Calculated properties

NbZnI4 (C2/m) by rVV10 (remark: without LO-TO splitting) -> highest zone-center phonon 203 cm⁻¹
LaZn2AlGe (Imm2) by PET-MAD-S 1.6 (machine-learned potential) (remark: without LO-TO splitting) -> highest zone-center phonon 266 cm⁻¹
Li2BaTiO4 (I-42m) by DFT-r2SCAN (remark: without LO-TO splitting) -> highest zone-center phonon 726 cm⁻¹
LaCuAl3 (I4mm) by DFT-HSE06 (remark: without LO-TO splitting) -> highest zone-center phonon 323 cm⁻¹